Computed values

rutile germanium oxide (space group P42/mnm), TiO2 (rutile) type input geometry / DFT-r2SCAN (remark: doubtful: it includes the strain energy of another functional's geometry) / energy relative to the Pbcn structure -36.29 meV/atom